- monoclinic HfO2 in P21/c, monoclinic, Lu-for-Hf substitution (Lu(Hf)), N↑ − N↓ equivalent to 1 μB at q = 0 and 0 μB at q = -1: HSE06 (remark: the same atoms are lower as another defect; such values missed their lab check) effective phonon energy (charge 0, along the 0/-1 configuration coordinate) 25 meV, relaxation energy (charge -1, from the geometry of charge 0) 1.22 eV, Huang Rhys factor (charge -1, from the geometry of charge 0) 35, effective phonon energy (charge -1, along the 0/-1 configuration coordinate) 29 meV, emission width at 0 K (electron capture at charge 0) 0.54 eV